{"formula": "CaZrSb", "sg": "P4/nmm", "xc": "PET-OMat-S (machine-learned potential)", "Voigt–Reuss–Hill shear modulus [GPa]": 31.90, "Young's modulus E in the Hill approximation [GPa]": 80.75, "C11 [GPa]": 94.61, "C12 [GPa]": 51.56, "C13 [GPa]": 32.11, "C33 [GPa]": 97.04}
{"formula": "RbBC", "sg": "P63/mmc", "xc": "PBEsol", "B0 [GPa]": 122}